| crystal | space group | case | functional | remark | result |
|---|---|---|---|---|---|
| Mg₃Pb₅S₇Se | Cm | neutral Se_Pb center (site 2 of 5), 48-atom cell | LDA | - | calculated widest band gap in the vicinity of the Fermi level 0.314 eV; calculated energy separation between the highest filled and lowest empty states 0.314 eV |
| Cu₄AgPd₂In₃Sn₂ | Cm | - | r²SCAN | - | V/N 19.1 Å^3/atom |
| Sr₂ZrPbO₆ | R3 | - | GGA-PBEsol | - | compression modulus 132 GPa |
| YSc₂Sb₃ | I4/mmm | - | HSE06 | doubtful: it includes the strain energy of another functional's geometry | E_f -1.21 eV/atom |
| RhPtPdSn | Pmmm | neutral V_Pt center, 32-atom cell, from the pure elements | PET-OMat-S (machine-learned potential) | - | defect formation enthalpy ΔHf 1.13 eV |
| ThRh₂B₂C | I4/mmm | - | r2SCAN+SOC | - | DOS within ~0.2 eV of EF 0.177 states/eV per atom |
| Nb₄W₂RuCu | R3̄m | - | r²SCAN | - | length of lattice vector a 4.506 Å; lattice constant c 22.13 Å |
| Cu₂O₃ | Cmmm | neutral Cuᵢ center, 30-atom cell, Cu-rich | GAM | doubtful: it includes the strain energy of another functional's geometry | defect formation enthalpy ΔHf 1.21 eV |